DFT results

Q: What does r²SCAN give for intermetallic Cu6Zn in No. 148?
A: The (1/ρ)(dρ/dT) at 300 K is 0.36 % per K, the ρ(77 K) is 0.36 μΩ cm, the ρ_wire (8 nm, 300 K, best of three axes) is 9.9 μΩ cm, the electronic mean free path λ at T = 300 K weighted by contribution to the current is 30 nm, the Drude lifetime τ_D at T = 300 K is 25 fs and the electron thermal conductivity k_e at 300 K (WF law) is 320 W/(m·K).

Q: What does r²SCAN give for face-centered cubic Pb?
A: The (1/ρ)(dρ/dT) at 300 K is 0.34 % per K, the ρ(77 K) is 4.5 μΩ cm, the ρ_wire (8 nm, 300 K, best of three axes) is 31 μΩ cm, the electronic mean free path λ at T = 300 K weighted by contribution to the current is 5.1 nm, the Drude lifetime τ_D at T = 300 K is 3.0 fs and the electron thermal conductivity k_e at 300 K (WF law) is 40 W/(m·K).

Task: estimate the r²SCAN result for intermetallic ZrZnGaAl in No. 47.
Answer: (1/ρ)(dρ/dT) at 300 K 0.38 % per K, ρ(77 K) 0.87 μΩ cm, ρ_wire (8 nm, 300 K, best of three axes) 27 μΩ cm, electronic mean free path λ at T = 300 K weighted by contribution to the current 22 nm, Drude lifetime τ_D at T = 300 K 21 fs and electron thermal conductivity k_e at 300 K (WF law) 100 W/(m·K)

Task: estimate the r²SCAN result for intermetallic ZrTa2Al4 in No. 139.
Answer: (1/ρ)(dρ/dT) at 300 K 0.37 % per K, ρ(77 K) 5.5 μΩ cm, electronic mean free path λ at T = 300 K weighted by contribution to the current 15 nm, Drude lifetime τ_D at T = 300 K 27 fs, electron thermal conductivity k_e at 300 K (WF law) 20 W/(m·K) and plasma frequency 2.2 eV

Task: estimate the r²SCAN result for neodymium copper antimonide (NdCuSb2) in No. 129.
Answer: (1/ρ)(dρ/dT) at 300 K 0.35 % per K, ρ(77 K) 4.6 μΩ cm, ρ_wire (8 nm, 300 K, best of three axes) 37 μΩ cm, electronic mean free path λ at T = 300 K weighted by contribution to the current 8.9 nm, Drude lifetime τ_D at T = 300 K 8.5 fs and electron thermal conductivity k_e at 300 K (WF law) 32 W/(m·K)

Q: What does r²SCAN give for L12 TiAl3?
A: The (1/ρ)(dρ/dT) at 300 K is 0.41 % per K, the ρ(77 K) is 0.86 μΩ cm, the ρ_wire (8 nm, 300 K, best of three axes) is 23 μΩ cm, the electronic mean free path λ at T = 300 K weighted by contribution to the current is 9.3 nm, the Drude lifetime τ_D at T = 300 K is 12 fs and the electron thermal conductivity k_e at 300 K (WF law) is 68 W/(m·K).

Task: estimate the r²SCAN result for intermetallic Sc3RuPt2Ga3 in No. 189.
Answer: (1/ρ)(dρ/dT) at 300 K 0.36 % per K, ρ(77 K) 9.5 μΩ cm, ρ_wire (8 nm, 300 K, best of three axes) 66 μΩ cm, electronic mean free path λ at T = 300 K weighted by contribution to the current 4.2 nm, Drude lifetime τ_D at T = 300 K 8.6 fs and electron thermal conductivity k_e at 300 K (WF law) 13 W/(m·K)

Task: estimate the r²SCAN result for barium nickel phosphide (BaNi2P2) in No. 139.
Answer: (1/ρ)(dρ/dT) at 300 K 0.37 % per K, ρ(77 K) 5.5 μΩ cm, ρ_wire (8 nm, 300 K, best of three axes) 34 μΩ cm, electronic mean free path λ at T = 300 K weighted by contribution to the current 3.5 nm, Drude lifetime τ_D at T = 300 K 5.9 fs and electron thermal conductivity k_e at 300 K (WF law) 22 W/(m·K)

Q: What does r²SCAN give for NdRh2P2 in P4/nmm?
A: The (1/ρ)(dρ/dT) at 300 K is 0.38 % per K, the ρ(77 K) is 6.4 μΩ cm, the ρ_wire (8 nm, 300 K, best of three axes) is 60 μΩ cm, the electronic mean free path λ at T = 300 K weighted by contribution to the current is 4.2 nm, the Drude lifetime τ_D at T = 300 K is 7.8 fs and the electron thermal conductivity k_e at 300 K (WF law) is 15 W/(m·K).

Q: What does r²SCAN give for B33 ZrAl?
A: The (1/ρ)(dρ/dT) at 300 K is 0.36 % per K, the ρ(77 K) is 4.7 μΩ cm, the ρ_wire (8 nm, 300 K, best of three axes) is 24 μΩ cm, the electronic mean free path λ at T = 300 K weighted by contribution to the current is 5.0 nm, the Drude lifetime τ_D at T = 300 K is 8.3 fs and the electron thermal conductivity k_e at 300 K (WF law) is 25 W/(m·K).

Task: estimate the r²SCAN result for intermetallic Ca3Cu4Zn4 in No. 217.
Answer: (1/ρ)(dρ/dT) at 300 K 0.35 % per K, ρ(77 K) 4.4 μΩ cm, ρ_wire (8 nm, 300 K, best of three axes) 50 μΩ cm, electronic mean free path λ at T = 300 K weighted by contribution to the current 10 nm, Drude lifetime τ_D at T = 300 K 16 fs and electron thermal conductivity k_e at 300 K (WF law) 30 W/(m·K)

Task: estimate the r²SCAN result for erbium cobalt carbide (ErCoC2) in No. 38.
Answer: (1/ρ)(dρ/dT) at 300 K 0.45 % per K, ρ(77 K) 4.7 μΩ cm, ρ_wire (8 nm, 300 K, best of three axes) 60 μΩ cm, electronic mean free path λ at T = 300 K weighted by contribution to the current 5.2 nm, Drude lifetime τ_D at T = 300 K 18 fs and electron thermal conductivity k_e at 300 K (WF law) 14 W/(m·K)

Task: estimate the r²SCAN result for CrB-type SrGe.
Answer: (1/ρ)(dρ/dT) at 300 K 0.35 % per K, ρ(77 K) 6.4 μΩ cm, ρ_wire (8 nm, 300 K, best of three axes) 41 μΩ cm, electronic mean free path λ at T = 300 K weighted by contribution to the current 12 nm, Drude lifetime τ_D at T = 300 K 20 fs and electron thermal conductivity k_e at 300 K (WF law) 20 W/(m·K)

Q: What does r²SCAN give for B2 ZrOs?
A: The (1/ρ)(dρ/dT) at 300 K is 0.37 % per K, the ρ(77 K) is 0.54 μΩ cm, the ρ_wire (8 nm, 300 K, best of three axes) is 25 μΩ cm, the electronic mean free path λ at T = 300 K weighted by contribution to the current is 58 nm, the Drude lifetime τ_D at T = 300 K is 51 fs and the electron thermal conductivity k_e at 300 K (WF law) is 180 W/(m·K).

Q: What does r²SCAN give for intermetallic LaGa2Al2 in No. 139?
A: The (1/ρ)(dρ/dT) at 300 K is 0.36 % per K, the ρ(77 K) is 3.4 μΩ cm, the ρ_wire (8 nm, 300 K, best of three axes) is 28 μΩ cm, the electronic mean free path λ at T = 300 K weighted by contribution to the current is 6.7 nm, the Drude lifetime τ_D at T = 300 K is 8.5 fs and the electron thermal conductivity k_e at 300 K (WF law) is 35 W/(m·K).

Task: estimate the r²SCAN result for yttrium nickel germanide (YNiGe3) in No. 65.
Answer: (1/ρ)(dρ/dT) at 300 K 0.35 % per K, ρ(77 K) 5.1 μΩ cm, ρ_wire (8 nm, 300 K, best of three axes) 35 μΩ cm, electronic mean free path λ at T = 300 K weighted by contribution to the current 8.2 nm, Drude lifetime τ_D at T = 300 K 10 fs and electron thermal conductivity k_e at 300 K (WF law) 26 W/(m·K)

Task: estimate the r²SCAN result for MgPdPt4Sb in P4/mmm.
Answer: (1/ρ)(dρ/dT) at 300 K 0.35 % per K, ρ(77 K) 2.0 μΩ cm, ρ_wire (8 nm, 300 K, best of three axes) 25 μΩ cm, electronic mean free path λ at T = 300 K weighted by contribution to the current 17 nm, Drude lifetime τ_D at T = 300 K 21 fs and electron thermal conductivity k_e at 300 K (WF law) 72 W/(m·K)

Q: What does r²SCAN give for C14 Laves phase ZrRe2?
A: The (1/ρ)(dρ/dT) at 300 K is 0.35 % per K, the ρ(77 K) is 12 μΩ cm, the ρ_wire (8 nm, 300 K, best of three axes) is 70 μΩ cm, the electronic mean free path λ at T = 300 K weighted by contribution to the current is 1.9 nm, the Drude lifetime τ_D at T = 300 K is 4.2 fs and the electron thermal conductivity k_e at 300 K (WF law) is 11 W/(m·K).

Q: What does r²SCAN give for intermetallic CaAu4Cd2 in No. 139?
A: The (1/ρ)(dρ/dT) at 300 K is 0.34 % per K, the ρ(77 K) is 3.0 μΩ cm, the ρ_wire (8 nm, 300 K, best of three axes) is 30 μΩ cm, the electronic mean free path λ at T = 300 K weighted by contribution to the current is 13 nm, the Drude lifetime τ_D at T = 300 K is 11 fs and the electron thermal conductivity k_e at 300 K (WF law) is 54 W/(m·K).

Task: estimate the r²SCAN result for titanium nitride (Ti4N3) in No. 65.
Answer: (1/ρ)(dρ/dT) at 300 K 0.46 % per K, ρ(77 K) 1.7 μΩ cm, ρ_wire (8 nm, 300 K, best of three axes) 38 μΩ cm, electronic mean free path λ at T = 300 K weighted by contribution to the current 4.4 nm, Drude lifetime τ_D at T = 300 K 9.9 fs and electron thermal conductivity k_e at 300 K (WF law) 25 W/(m·K)

Q: What does r²SCAN give for strontium rhodium boride (Sr3Rh8B6) in No. 69?
A: The (1/ρ)(dρ/dT) at 300 K is 0.42 % per K, the ρ(77 K) is 2.7 μΩ cm, the ρ_wire (8 nm, 300 K, best of three axes) is 43 μΩ cm, the electronic mean free path λ at T = 300 K weighted by contribution to the current is 11 nm, the Drude lifetime τ_D at T = 300 K is 19 fs and the electron thermal conductivity k_e at 300 K (WF law) is 31 W/(m·K).

Task: estimate the r²SCAN result for LaPdCuAl5 in Imm2.
Answer: (1/ρ)(dρ/dT) at 300 K 0.37 % per K, ρ(77 K) 2.9 μΩ cm, ρ_wire (8 nm, 300 K, best of three axes) 34 μΩ cm, electronic mean free path λ at T = 300 K weighted by contribution to the current 9.6 nm, Drude lifetime τ_D at T = 300 K 12 fs and electron thermal conductivity k_e at 300 K (WF law) 37 W/(m·K)

Task: estimate the r²SCAN result for molybdenum boride (Mo3B) in No. 63.
Answer: (1/ρ)(dρ/dT) at 300 K 0.38 % per K, ρ(77 K) 6.4 μΩ cm, ρ_wire (8 nm, 300 K, best of three axes) 47 μΩ cm, electronic mean free path λ at T = 300 K weighted by contribution to the current 2.6 nm, Drude lifetime τ_D at T = 300 K 5.3 fs and electron thermal conductivity k_e at 300 K (WF law) 15 W/(m·K)

Q: What does r²SCAN give for yttrium nickel aluminum germanide (YNiAl4Ge2) in No. 166?
A: The (1/ρ)(dρ/dT) at 300 K is 0.40 % per K, the ρ(77 K) is 1.4 μΩ cm, the ρ_wire (8 nm, 300 K, best of three axes) is 35 μΩ cm, the electronic mean free path λ at T = 300 K weighted by contribution to the current is 24 nm, the Drude lifetime τ_D at T = 300 K is 27 fs and the electron thermal conductivity k_e at 300 K (WF law) is 48 W/(m·K).